Simulation summary

MACE-MPA-0 (machine-learned potential) run on YScAu2Ge2 (P3m1) finished: lowest zone-centre optic mode frequency (negative when imaginary) = 69.38 cm-1
PBEsol run on ZrNi4Sn (F-43m) finished: lowest zone-centre optic mode frequency (negative when imaginary) = 43.57 cm-1
PET-OMat-S (machine-learned potential) run on FeN4 (P-1), under biaxial strain of -3% in the (001) plane, other dimensions fixed finished: lowest zone-centre optic mode frequency (negative when imaginary) = 397.3 cm-1
PBEsol run on YRh4P3 (P4/mmm) finished: lowest zone-centre optic mode frequency (negative when imaginary) = 85.09 cm-1, ρph(300 K) in the ab plane = 27.01 micro-ohm cm, c-axis electron-phonon resistivity at 300 K = 21.34 micro-ohm cm, λ = 0.318, electron mean free path (EMFP) at 300 K = 8.034 nm
PBEsol+D3(BJ) run on CsAgCaH4 (I4mm) finished: lowest zone-centre optic mode frequency (negative when imaginary) = -636.7 cm-1, average high-frequency dielectric constant = 6.013, long-wavelength index of refraction (isotropic average) = 2.452
HSE12 run on Y3LiCu2 (P4/mmm) finished: lowest zone-centre optic mode frequency (negative when imaginary) = 64.64 cm-1
r²SCAN run on CsRbK2Cd4As4 (C2/m), -1.2% axial strain in the [001] direction finished: lowest zone-centre optic mode frequency (negative when imaginary) = 32.26 cm-1
HSE06+D3(BJ) run on TaWS3Te (P3m1) finished: lowest zone-centre optic mode frequency (negative when imaginary) = 30.66 cm-1
r²SCAN run on Ba3SrAg4Te6 (Cm) finished: lowest zone-centre optic mode frequency (negative when imaginary) = 29.72 cm-1
MACE-MPA-0 (machine-learned potential) run on TiNbSb (I4mm) finished: lowest zone-centre optic mode frequency (negative when imaginary) = 138.0 cm-1
r²SCAN run on La3As2S (Immm) finished: lowest zone-centre optic mode frequency (negative when imaginary) = 94.90 cm-1
r²SCAN run on BeCd3ZnTe5 (R3m) finished: lowest zone-centre optic mode frequency (negative when imaginary) = 22.80 cm-1, average lattice thermal conductivity at 300 K = 3.567 W m⁻¹ K⁻¹, lattice contribution to the thermal conductivity normal to the c axis at 300 K = 3.804 W m⁻¹ K⁻¹, direction-averaged lattice contribution to the thermal conductivity at 300 K with every element isotopically pure = 3.632 W m⁻¹ K⁻¹